Computed values

At the r2SCAN level, the (110) face of rubidium tin oxide Rb2Sn2O3 (space group I213) (remark: may be polar) shows a surface energy of 0.51 J/m².
According to PBEsol, the (101) face of Al2B6Fe2Si (space group Cmmm) has a surface energy of 1.51 J/m².
According to r2SCAN, the (112) face of ordered CsSn0.5Ge0.5 (space group I-4c2) has a surface energy of 0.17 J/m².
According to r2SCAN+rVV10, the (10-11) surface of CsDyS2 (space group R-3m) has a surface energy of 0.62 J/m².
At the r2SCAN+rVV10 level, the (110) surface of SrBeI4 (space group I41/amd) shows a surface energy of 0.21 J/m².
At the r2SCAN level, the (105) face of barium aluminum germanide BaAl2Ge2 (space group I4/mmm) shows a surface energy of 0.60 J/m².
According to r2SCAN, the (110) face of magnesium platinum hydride Mg4Pt3H5 (space group I4mm) has a surface energy of 0.99 J/m².
According to r2SCAN, the (101) face of CaDyLuN6Ta2W (space group C2221) has a surface energy of 2.12 J/m².
According to r2SCAN+rVV10, the (21-31) face of At3PbRb (space group R3c) (remark: perhaps lowered by a distortion) has a surface energy of 0.24 J/m².
At the r2SCAN+U level, the (01-18) face of delafossite silver cobalt oxide (space group R-3m) (NM calculation) shows a surface energy of 1.69 J/m².
According to r2SCAN, the (001) surface of GeSi11C12 (space group P-4m2) has a surface energy of 3.16 J/m².
At the r2SCAN level, the (001) face of B2HfOsReTa2 (space group Amm2) shows a surface energy of 3.36 J/m².
According to r2SCAN, the (10-11) face of palmierite-type strontium orthovanadate has a surface energy of 0.74 J/m².
At the r2SCAN+U level, the (113) surface of Ag3Cu8AuO6 (space group P-1) shows a surface energy of 0.44 J/m².
According to r2SCAN+rVV10, the (0001) surface of Tl2S (space group P63/mmc) has a surface energy of 0.15 J/m².
According to r2SCAN, the (211) surface of cubic BaTiO3 (space group Pm-3m) has a surface energy of 0.93 J/m².
According to r2SCAN, the (10-1) face of zirconium oxide Zr12O23 (space group P1) (remark: may be polar) has a surface energy of 1.42 J/m².
At the r2SCAN level, the (100) face of Sc4ZrAu5 intermetallic (space group C2/m) shows a surface energy of 1.28 J/m².
According to r2SCAN, the (001) surface of Ir2Pt3P10 (space group Pc) (remark: may be polar) has a surface energy of 1.82 J/m².
At the r2SCAN level, the (111) face of scandium zinc oxide Sc3Zn3O (space group Fd-3m) shows a surface energy of 1.54 J/m².
At the r2SCAN level, the (331) face of iron beryllium silicide FeBe2Si (space group F-43m) (remark: perhaps lowered by a distortion) shows a surface energy of 1.21 J/m².
At the r2SCAN level, the (113) face of Ba7K2O16 (space group P-1) shows a surface energy of 0.46 J/m².
At the r2SCAN level, the (011) face of GeH2K2 (space group P-1) shows a surface energy of 0.16 J/m².
At the r2SCAN level, the (0001) face of B6CrHg3Mo2P12 (space group P-62m) (NM calculation) shows a surface energy of 1.40 J/m².